At the r²SCAN+rVV10 level, monoclinic BiCs (P21/c) shows an enthalpy of formation of -0.54 eV atom⁻¹. At the r2SCAN level, DyVO4 (I41/amd) shows an enthalpy of formation of -3.32 eV atom⁻¹. According to r²SCAN+U, NaUI4Br2 (C2) has an enthalpy of formation of -1.18 eV atom⁻¹. According to r²SCAN+rVV10, trigonal Br6CaCsPu (P-31c) has an enthalpy of formation of -2.07 eV atom⁻¹. According to r²SCAN+rVV10, monoclinic Cl6Cs3NaRb2 (C2/m) has an enthalpy of formation of -2.23 eV atom⁻¹. At the r2SCAN level, TiAuZn (P-6m2) shows an enthalpy of formation of -0.35 eV atom⁻¹. At the r2SCAN level, tetragonal LaMg5Sr4 (P4/mmm) shows an enthalpy of formation of -0.06 eV atom⁻¹. According to r2SCAN, tetragonal AgCdF6In (P42nm) has an enthalpy of formation of -2.31 eV atom⁻¹.